a-InGaZnO$_{4}$ (low density, 4.75 g/cc), O atom (bonded to 2 Ga and 1 Zn at 1.82 to 2.01 Å) (the lower in coupling of 2 such), quenched sample no. 2, free of defects by LAK on r2SCAN geometries (remark: such values missed their lab check; a learned potential made the glass) → electric quadrupole coupling constant C_Q of the O-17 nucleus 3.99 MHz